With HSE06 hybrid DFT, we obtain for substitutional C on the O site paired with substitutional Cl on the O site in baddeleyite (ZrO$_{2}$) (charge 0, spin 1/2, on the O site with 4 Zr at a mean 2.21 Å and the O site with 3 Zr at a mean 2.09 Å, about C1 symmetry, nucleus: Zr with 5 O at 2.06 to 2.26 Å, 1 C at 2.31 Å and 1 Cl at 2.43 Å, 2.31 Å from the atom with the most spin) (remark: this charge is never the stable one; the isotropic part is numerically unsure by about 3 MHz; the isotropic part lacks core polarization) a ⁹¹Zr hyperfine interaction tensor eigenvalue closest to zero of -6.69 MHz, a ⁹¹Zr hyperfine interaction tensor eigenvalue of second-largest magnitude of -9.08 MHz and a largest-magnitude principal value of the ⁹¹Zr hyperfine tensor of -21.0 MHz.